Calculated properties

isolated neutral Re–Pt atom pair, unrestricted formalism, lowest electronic state obtained by scalar-relativistic r2SCAN → difference between the numbers of majority- and minority-spin electrons at 1.6 Å 1, difference between the numbers of majority- and minority-spin electrons at 1.8 Å 5, difference between the numbers of majority- and minority-spin electrons at 2 Å 5, difference between the numbers of majority- and minority-spin electrons at 2.2 Å 5
isolated neutral Fe–Co atom pair, unrestricted formalism, lowest electronic state obtained by scalar-relativistic PBE0 (remark: unlike r2SCAN's) → difference between the numbers of majority- and minority-spin electrons at 1.4 Å 3
isolated neutral N–Ar atom pair, unrestricted formalism, lowest electronic state obtained by scalar-relativistic r2SCAN → difference between the numbers of majority- and minority-spin electrons at 2.4 Å 3, difference between the numbers of majority- and minority-spin electrons at 2.6 Å 3, difference between the numbers of majority- and minority-spin electrons at 2.8 Å 3, difference between the numbers of majority- and minority-spin electrons at 3 Å 3
an isolated pair of neutral Mn and Zn atoms, lowest electronic state found, spin-unrestricted by scalar-relativistic r2SCAN → difference between the numbers of majority- and minority-spin electrons at 0.6 Å 3, difference between the numbers of majority- and minority-spin electrons at 0.7 Å 3, difference between the numbers of majority- and minority-spin electrons at 0.8 Å 3, difference between the numbers of majority- and minority-spin electrons at 0.9 Å 3, difference between the numbers of majority- and minority-spin electrons at 1 Å 1, difference between the numbers of majority- and minority-spin electrons at 1.6 Å 5
an isolated pair of neutral K and In atoms, lowest electronic state found, spin-unrestricted by scalar-relativistic r2SCAN → difference between the numbers of majority- and minority-spin electrons at 0.6 Å 2, difference between the numbers of majority- and minority-spin electrons at 0.7 Å 2, difference between the numbers of majority- and minority-spin electrons at 0.8 Å 2, difference between the numbers of majority- and minority-spin electrons at 0.9 Å 2, difference between the numbers of majority- and minority-spin electrons at 1 Å 2, difference between the numbers of majority- and minority-spin electrons at 1.1 Å 2
isolated neutral Na–Pd atom pair, unrestricted formalism, lowest electronic state obtained by scalar-relativistic r2SCAN → difference between the numbers of majority- and minority-spin electrons at 0.5 Å 1, difference between the numbers of majority- and minority-spin electrons at 0.8 Å 1, difference between the numbers of majority- and minority-spin electrons at 0.9 Å 1, difference between the numbers of majority- and minority-spin electrons at 1 Å 1, difference between the numbers of majority- and minority-spin electrons at 1.1 Å 1, difference between the numbers of majority- and minority-spin electrons at 1.2 Å 1
an isolated pair of neutral N and In atoms, lowest electronic state found, spin-unrestricted by scalar-relativistic MP2 (remark: unlike r2SCAN's) → difference between the numbers of majority- and minority-spin electrons at 1.6 Å 0.00
isolated neutral Ba–Bi atom pair, unrestricted formalism, lowest electronic state obtained by scalar-relativistic PBE0 (remark: unlike r2SCAN's) → difference between the numbers of majority- and minority-spin electrons at 0.7 Å 3
isolated neutral Mo–Ag atom pair, unrestricted formalism, lowest electronic state obtained by scalar-relativistic ωB97M-V (remark: unlike r2SCAN's) → difference between the numbers of majority- and minority-spin electrons at 0.3 Å 1, difference between the numbers of majority- and minority-spin electrons at 1.2 Å 1, difference between the numbers of majority- and minority-spin electrons at 1.3 Å 1, difference between the numbers of majority- and minority-spin electrons at 1.4 Å 1, difference between the numbers of majority- and minority-spin electrons at 1.5 Å 3
isolated neutral La–Lu atom pair, unrestricted formalism, lowest electronic state obtained by scalar-relativistic MP2 (remark: unlike r2SCAN's) → difference between the numbers of majority- and minority-spin electrons at 0.6 Å 2, difference between the numbers of majority- and minority-spin electrons at 0.7 Å 2, difference between the numbers of majority- and minority-spin electrons at 1.3 Å 0.00, difference between the numbers of majority- and minority-spin electrons at 1.8 Å 0.00, difference between the numbers of majority- and minority-spin electrons at 2.4 Å 0.00, difference between the numbers of majority- and minority-spin electrons at 2.6 Å 0.00
isolated neutral Fe–Tl atom pair, unrestricted formalism, lowest electronic state obtained by scalar-relativistic r2SCAN → difference between the numbers of majority- and minority-spin electrons at 0.8 Å 1, difference between the numbers of majority- and minority-spin electrons at 1 Å 5, difference between the numbers of majority- and minority-spin electrons at 1.1 Å 5, difference between the numbers of majority- and minority-spin electrons at 1.2 Å 5
isolated neutral Na–W atom pair, unrestricted formalism, lowest electronic state obtained by scalar-relativistic MP2 (remark: unlike r2SCAN's) → difference between the numbers of majority- and minority-spin electrons at 1.1 Å 1
isolated neutral As–Nb atom pair, unrestricted formalism, lowest electronic state obtained by scalar-relativistic r2SCAN → difference between the numbers of majority- and minority-spin electrons at 0.7 Å 0.00, difference between the numbers of majority- and minority-spin electrons at 0.8 Å 0.00, difference between the numbers of majority- and minority-spin electrons at 0.9 Å 0.00, difference between the numbers of majority- and minority-spin electrons at 1 Å 0.00, difference between the numbers of majority- and minority-spin electrons at 1.1 Å 2, difference between the numbers of majority- and minority-spin electrons at 1.2 Å 2
isolated neutral Fe–Cs atom pair, unrestricted formalism, lowest electronic state obtained by scalar-relativistic r2SCAN → difference between the numbers of majority- and minority-spin electrons at 1.3 Å 1, difference between the numbers of majority- and minority-spin electrons at 1.4 Å 1, difference between the numbers of majority- and minority-spin electrons at 1.5 Å 1, difference between the numbers of majority- and minority-spin electrons at 1.6 Å 1, difference between the numbers of majority- and minority-spin electrons at 1.8 Å 1, difference between the numbers of majority- and minority-spin electrons at 2 Å 3
isolated neutral Ne–Se atom pair, unrestricted formalism, lowest electronic state obtained by scalar-relativistic r2SCAN → difference between the numbers of majority- and minority-spin electrons at 0.45 Å 0.00, difference between the numbers of majority- and minority-spin electrons at 0.6 Å 0.00, difference between the numbers of majority- and minority-spin electrons at 0.7 Å 0.00, difference between the numbers of majority- and minority-spin electrons at 0.8 Å 0.00, difference between the numbers of majority- and minority-spin electrons at 0.9 Å 0.00, difference between the numbers of majority- and minority-spin electrons at 1 Å 0.00
isolated neutral Te–Lu atom pair, unrestricted formalism, lowest electronic state obtained by scalar-relativistic r2SCAN → difference between the numbers of majority- and minority-spin electrons at 0.9 Å 1, difference between the numbers of majority- and minority-spin electrons at 1 Å 3, difference between the numbers of majority- and minority-spin electrons at 1.1 Å 3, difference between the numbers of majority- and minority-spin electrons at 1.2 Å 3, difference between the numbers of majority- and minority-spin electrons at 1.3 Å 3, difference between the numbers of majority- and minority-spin electrons at 1.4 Å 1